DFT results

As4 In8 P1 Sb3 (space group R3m) by PET-OMAD-S (machine-learned potential) => energy relative to the composition-weighted average of In2PAs and In2SbAs in their R3m forms 8.401 meV/atom